Computed values

When a reconstructed, F-bearing fluorinated monoclinic HfO2(-111) surface with 4.6 HF adsorbed per nm² (1.31 nm² cell) is calculated with r2SCAN+rVV10 (remark: a rebuilt layer, which a real surface needn't reach), the pre-modification mean Bader charge of surface O that becomes bonded to 1 added H is -1.31 e, the mean atoms-in-molecules (AIM) Bader charge after the modification for surface O having 1 added H in its coordination shell is -1.26 e, the pre-modification average O–Hf back-bond distance (bonds that remain unbroken) at surface O sites that bind 1 added H is 2.080 angstrom and the mean O–Hf back-bond length after modification, intact back bonds of surface O bonded to 1 added H is 2.123 angstrom.
When the reaction Ti(CH3)Cl3* → Ti(CH3)Cl2* + Cl* on Si-terminated C54-TiSi2(111) precovered with 8.8 CH3 per nm² (1.36 nm² cell) is calculated with rev-vdW-DF2 (remark: this method missed its lab check on clean surfaces' barriers; the barrier may be too high, as the path starts above the reactants' lowest state; the surface itself rearranges; the layer rearranges into a higher form than its reference, and a lower one may exist; may include a further rebuilding of the surface), the apparent activation energy relative to the gas-phase reactant is 1.57 eV.